When polar orthorhombic (Pca21) ZrO2 with Si on 6.25% of the cation sites, with the dopants filling adjacent cation planes in turn, normal to the polar phase's c axis (stress-free, Zr30Si2O64 cell, uniform polarization reversal with the polar and spacer layers swapping roles) is calculated with r2SCAN+rVV10, the mean travel of the anions relative to the cations is 0.434 Å and the effective charge of an anion over its travel is -1.97 e.